{"compound": "zincospiroffite (O8Te3Zn2)", "system": "+2% equibiaxial strain in (001)", "method": "DFT (PBEsol)", "E_strain [meV atom⁻¹]": 3.332, "avg. in-plane stress (+ = tension) [GPa]": 1.964}
{"compound": "AgAlCu", "space_group": "P3m1", "system": "uniaxial strain ∥ [0001]: +1.2%", "method": "DFT (PBEsol)", "remark": "doubtful", "E_strain [meV atom⁻¹]": 1.016}